First-principles data

Formula  Space group  System  Method  Mean screening shift of Sb 3d5/2 [eV]
W4Sb2Se11  P1  element: Sb  r2SCAN meta-GGA  0.76